DFT results

NiNbZrP (No. 11), (010) surface plane, thickness t = 7.1 Å | HISS | DOS within ~0.2 eV of E<sub>F</sub> 0.639 states/eV per atom
Al<sub>3</sub>Ru<sub>4</sub>W (No. 139), (100) surface plane, thickness t = 6.4 Å | DFT-HSE06 | DOS within ~0.2 eV of E<sub>F</sub> 0.391 states/eV per atom
Zn2Ga3Al3 (Immm) | DFT-r2SCAN (remark: doubtful) | DOS within ~0.2 eV of E<sub>F</sub> 0.308 states/eV per atom
Zr<sub>2</sub>Ti<sub>3</sub>C<sub>2</sub>N<sub>3</sub> (No. 12), (100) surface plane, thickness t = 9.0 Å | DFT-PBEsol | DOS within ~0.2 eV of E<sub>F</sub> 0.419 states/eV per atom
CoNbGe2 (P4/nmm), (100) surface, 3.7 Å film | DFT-PBEsol | DOS within ~0.2 eV of E<sub>F</sub> 0.837 states/eV per atom
Ru<sub>3</sub>Ta, (0001)-oriented slab, ~9 Å thick | DFT-r2SCAN | DOS within ~0.2 eV of E<sub>F</sub> 0.843 states/eV per atom
MoNaF<sub>6</sub> (No. 225) | DFT-PBEsol | DOS within ~0.2 eV of E<sub>F</sub> 0.977 states/eV per atom | DOS spin polarization near E<sub>F</sub> 100 % | highest spin moment of any atom 0.820 μ_B
Mn2FeCo, (11-20) film, about 7 Å thick, with Ni for the outermost Mn | DFT (LDA) (remark: doubtful) | DOS within ~0.2 eV of E<sub>F</sub> 1.467 states/eV per atom | DOS spin polarization near E<sub>F</sub> -7.84 % | highest spin moment of any atom 2.809 μ_B
MoTi<sub>5</sub> (No. 2), (001) surface plane, thickness t = 19.8 Å | r2SCAN+SOC | DOS within ~0.2 eV of E<sub>F</sub> 1.324 states/eV per atom
Sn<sub>4</sub>AgSe<sub>5</sub> (No. 87), (100) surface plane, thickness t = 9.2 Å | DFT-HSE06 | DOS within ~0.2 eV of E<sub>F</sub> 0.266 states/eV per atom
Nb<sub>2</sub>YB<sub>6</sub>, (10-10)-oriented slab, approximately 14 Å in thickness, {11-20}-oriented with respect to the parent hexagonal axes | HISS | DOS within ~0.2 eV of E<sub>F</sub> 0.154 states/eV per atom
TaTe2 (R3m), sheet, 1 layer | HSE06+D3(BJ) | DOS within ~0.2 eV of E<sub>F</sub> 0.752 states/eV per atom